Simulation summary

r2SCAN+rVV10 run on amorphous InGaZnO4 with 6.9 OH per nm², surface O atom (bonded to Ga and 2 Zn; 2.8 Å below the adsorbate-free surface's top heavy atom) beside intact adsorbed (3-dimethylaminopropyl)dimethylindium, coverage 0.86 per nm² (remark: one small patch, and a learned potential made the glass; the surface is metastable, as it has a lower form; partly dissociated, with a bond stretched by over 18%; a bond of the surface opens) finished: d(O–Ga) = 1.79 Å, minimum O–Zn bond length = 1.85 Å, longest O–Zn bond length = 1.91 Å